Calculated properties

| Formula | Symmetry | Case | Theory | Result |
|---|---|---|---|---|
| YB12 | Fm-3m | neutral B vacancy, boron chemical potential at its upper limit | r2SCAN meta-GGA | unrelaxed defect formation energy 4.16 eV |
| In2AlSb3 | I-4m2 | diffusion of interstitial Sb, path: the easiest | HSE06 on a learned potential's paths | migration barrier 0.33 eV |